r2SCAN molecular dynamics predicts that the recoil ejection of HfF from the surface of fluorinated m-HfO2(-111) slab with F coverage of 18.3 nm⁻² (13.84 eV kick of the HfF group as a whole away from the surface along its normal, attached through 3 Hf-O and 4 Hf-F bonds, Hf 1.78 Å below the topmost atom, 1.31 nm² cell at 0 K, one trajectory) has a potential energy gain after 15.17 fs of 1.19 eV, a potential energy gain after 31.23 fs of 2.59 eV, a potential energy gain after 47.73 fs of 4.19 eV, a potential energy gain after 64.85 fs of 5.98 eV, a potential energy gain after 85.85 fs of 6.90 eV and a potential energy gain after 112.85 fs of 8.16 eV.

r2SCAN molecular dynamics predicts that the recoil ejection of SiBr from the surface of Br-substituted H:Si(100)-(2×1) (6.8 Br/nm² replacing H, originally one H per dimer atom) (single trajectory, recoil energy 16.44 eV, whole SiBr group kicked along the outward surface normal, 3 Si–Si bonds to the surface, group's Si atom 2.10 Å below the topmost atom, 1.18 nm² cell, 0 K) has a potential energy gain after 82.05 fs of 8.55 eV, a potential energy gain after 96.02 fs of 9.18 eV, a potential energy gain after 110.94 fs of 9.40 eV, a potential energy gain after 123.7 fs of 9.27 eV and a potential energy gain after 139.19 fs of 8.91 eV.